{"compound": "GeSi3C3Sn", "space_group": "P3m1", "system": "(11-20) surface, 8.3 Å film", "method": "r2SCAN+SOC", "remark": "doubtful: it includes the strain energy of another functional's geometry", "specific surface energy [J/m²]": 0.88}
{"compound": "Al2PAs", "space_group": "Pmn21", "system": "(100) surface, 5.9 Å film", "method": "MACE-MPA-0 (machine-learned potential)", "specific surface energy [J/m²]": 0.73}
{"compound": "FeCo3B2(110) surface", "space_group": "Fmm2, no. 42", "system": "slab thickness = 3.6 Å", "method": "PET-OMat-S (machine-learned potential)", "specific surface energy [J/m²]": 2.53}
{"compound": "CoNiSi4(11-20) surface", "space_group": "R-3m, no. 166", "system": "slab thickness = 7.5 Å", "method": "PBEsol", "specific surface energy [J/m²]": 1.77}
{"compound": "NaY2ScS4(010) surface", "space_group": "C2/m, no. 12", "system": "slab thickness = 5.8 Å", "method": "PET-MAD-S 1.6 (machine-learned potential)", "specific surface energy [J/m²]": 1.09}
{"compound": "zincblende indium bismuthide(110) surface", "system": "slab thickness = 9.5 Å", "method": "PBE", "remark": "doubtful: it includes the strain energy of another functional's geometry", "specific surface energy [J/m²]": 0.23}
{"compound": "beta-silicon nitride(0001) surface", "system": "slab thickness = 5.9 Å", "method": "CHGNet 0.3.0+D3(BJ) (machine-learned potential)", "specific surface energy [J/m²]": 2.60, "measured": "Si3N4 (phase not stated): mean surface energy = 1.8 J/m² (powder, clean, not oxidised)"}
{"compound": "Ba2ScTaS6", "space_group": "R-3", "system": "(11-20) surface, 10.6 Å film", "method": "WC", "remark": "doubtful: it includes the strain energy of another functional's geometry", "specific surface energy [J/m²]": 0.57}